DFT results

r2SCAN run on Heusler Cu2TiAl finished: bulk elastic modulus = 150 GPa
r2SCAN run on Mn3B2 (space group P4/mbm) finished: bulk elastic modulus = 248 GPa
r2SCAN run on Sn2O3 (space group R-3) finished: bulk elastic modulus = 29 GPa
r2SCAN run on Zr4BN3 (space group Cmmm) finished: bulk elastic modulus = 234 GPa